First-principles data

When a sheet of GeBi2Te4 is calculated with PBEsol, the electron affinity (EA) is 4.23 eV.

When a sheet of NiC$_2$N$_2$S$_2$ is calculated with r²SCAN+rVV10, the electron affinity (EA) is 4.52 eV.

We ran PBEsol on a sheet of AuHO$_2$ (+1.5% uniaxial strain along a shortest lattice vector) (remark: doubtful) and found that its electron affinity (EA) is 5.22 eV.

We ran HSEsol on a sheet of Ga$_2$SeS (remark: doubtful) and found that its electron affinity (EA) is 3.64 eV.

When a sheet of HfSnS$_4$ is calculated with AM05, the electron affinity (EA) is 6.18 eV.

When a sheet of Li$_3$ScGa$_2$S$_6$ (on the lattice of Li3AlGa2S6) is calculated with r²SCAN+rVV10, the electron affinity (EA) is 4.28 eV.

We ran PBEsol+D3(BJ) on a sheet of Bi$_2$Se$_2$Te (+1.5% biaxial strain in its plane) and found that its electron affinity (EA) is 4.84 eV.

We ran HSE06 on a sheet of magnesium scandium selenide (MgSc$_2$Se$_4$) and found that its electron affinity (EA) is 3.72 eV.

When a sheet of InSb$_3$Te$_6$ is calculated with HSE06 (remark: doubtful), the electron affinity (EA) is 4.68 eV.

We ran PBEsol on a sheet of BiSbS3 (remark: doubtful) and found that its electron affinity (EA) is 5.27 eV.

We ran RPBE+D3+SOC on a sheet of GaSe (on the lattice of GaS) and found that its electron affinity (EA) is 3.38 eV.

We ran HSE06 on a sheet of lead dichloride (PbCl$_2$) and found that its electron affinity (EA) is 3.88 eV.

We ran r²SCAN+rVV10 on a sheet of In$_4$Te$_2$SeS (remark: doubtful) and found that its electron affinity (EA) is 4.24 eV.

When a sheet of InGaSe$_2$ (+4% biaxial strain in its plane) is calculated with SCAN (remark: doubtful: the cell isn't fully relaxed), the electron affinity (EA) is 4.89 eV.

We ran RPBE on a sheet of indium monochloride (InCl) (on the lattice of InBr) and found that its electron affinity (EA) is 2.25 eV.

When a sheet of antimony tritelluride (Sb$_2$Te$_3$) (-0.5% biaxial strain in its plane) is calculated with HSE06, the electron affinity (EA) is 4.21 eV.